First-principles data

- SrEuAg2As2 (space group P-3m1): r²SCAN volume 24.3 A^3/atom